Calculated properties

1. cubic Li3In (Fm-3m, cubic): PET-OMat-S (machine-learned potential) lowest optical phonon frequency at Γ (imaginary shown as negative) 195.7 cm^-1
2. rhombohedral CoSnSb2 (R3m, rhombohedral): PET-OMat-S (machine-learned potential) (remark: without LO-TO splitting) highest-frequency Γ mode without LO–TO splitting 227 cm^-1
3. orthorhombic Na4SeSO8 (F222, orthorhombic), -2.4% uniaxial strain along [100]: GGA-PBEsol V/N 13 Å3/atom
4. InBiSe (P3m1): PBE+D3(BJ) E_form -0.2 eV atom⁻¹
5. trigonal SbBN2 (P-3m1, trigonal), +4.5% uniaxial strain along [0001], other dimensions held: LDA (remark: doubtful) me* 0.55 m₀
6. trigonal InGa3Te4 (P3m1, trigonal), -2% uniaxial strain along [1-100]: MACE-MPA-0+D3(BJ) (machine-learned potential) V/N 30 Å3/atom
7. rock-salt ScN (Fm-3m, cubic): r2SCANh (remark: doubtful: the step to a band edge, which was taken from another method's bands, may not hold here) theoretical energy gap 1.0 eV [observed: band gap = 0.9 eV]
8. TiW (Pm-3m), -1% biaxial strain in the (001) plane: GGA-PBE V/N 16 Å3/atom
9. Ni2Ge (P63/mmc): GGA-PBE V/N 12 Å3/atom
10. tetragonal Mg2CdFeO4 (P4/mmm, tetragonal), at 2.5 GPa: GGA-PBE average DOS within approximately ±0.2 eV of the Fermi level 0.377 states/eV per atom, spin polarization near the Fermi level -70.29 %, max. atomic spin moment ms 2.622 μ_B
11. In2Ga3AlN6 (P3m1): GFN1-xTB (tight binding) VRH shear modulus G 39.92 GPa, E_VRH 104.5 GPa, C11 146.4 GPa, C12 61.45 GPa, C13 56.77 GPa, C33 179.1 GPa
12. hexagonal Cs6NiCdO2 (P-6m2, hexagonal), -1.5% biaxial strain in the (10-10) plane: GGA-PBE (remark: doubtful: the cells may be in different spin or electronic states, so their differences needn't come from the stated change) max. atomic spin moment ms 0.818 μ_B, strain energy -2.915 meV atom⁻¹
13. orthorhombic InGa2N3 (Imm2, orthorhombic), at 1 GPa: GGA-PBEsol a 3.272 Å, lattice parameter b 9.865 Å, c-axis lattice parameter 4.662 Å, ρ 6.539 g/cm^3, average nearest-neighbor distance ⟨dNN⟩ 1.973 Å, average nearest-neighbor distance at the 4-coordinate N site 2.016 Å
14. tetragonal SnWO5 (I4mm, tetragonal): PW91 (remark: doubtful) hole eff. mass (directional harmonic avg.) 1.613 m₀
15. orthorhombic TaW2 (Fmmm, orthorhombic), +1.2% uniaxial strain along [001]: GGA-PBEsol V/N 16 Å3/atom
16. LiSrGaP2 (I-4m2), -1% uniaxial strain along [110]: r2SCAN+D3(BJ) theoretical smallest valence-to-conduction band gap at the same k-point 1.221 eV
17. HfVN2 (P-6m2): SevenNet-0 (machine-learned potential) (remark: without LO-TO splitting) highest-frequency Γ mode without LO–TO splitting 581 cm^-1
18. α-LiAlO2 (R-3m, rhombohedral), +0.5% biaxial strain in the (11-20) plane: LDA static dielectric constant ε0 11
19. tetragonal BaPbSn2O6 (P4/mmm, tetragonal): GGA-PBEsol ρ 8.135 g/cm^3, average nearest-neighbor distance ⟨dNN⟩ 2.216 Å, a 4.107 Å, c-axis lattice parameter 8.204 Å, average nearest-neighbor distance at the 12-coordinate Ba site 2.914 Å
20. hexagonal W4MoN5 (P-6m2, hexagonal), +1.6% biaxial strain in the (0001) plane, other dimensions held: GGA-PBEsol average nearest-neighbor distance ⟨dNN⟩ 2.191 Å, shortest W–neighbor distance in the first coordination shell 2.163 Å, longest W bond length in the first coordination shell 2.206 Å
21. tetragonal LaYAl2O6 (P4/mmm, tetragonal): MACE-MPA-0 (machine-learned potential) lowest optical phonon frequency at Γ (imaginary shown as negative) -62.89 cm^-1
22. WMo3S8 (Pmm2): LDA (remark: doubtful: it includes the strain energy of another functional's geometry) E_form -1.2 eV atom⁻¹
23. hexagonal Ti2WMoTe8 (P-6m2, hexagonal), +0.8% uniaxial strain along [1-100]: rev-vdW-DF2 average DOS within approximately ±0.4 eV of the Fermi level 0.415 states/eV per atom, strain energy 0.368 meV atom⁻¹, uniaxial stress (tension positive) 0.678 GPa
24. breithauptite (NiSb), +1% uniaxial strain along [0001]: MACE-MPA-0 (machine-learned potential) strain energy 0.798 meV atom⁻¹, uniaxial stress (tension positive) 1.420 GPa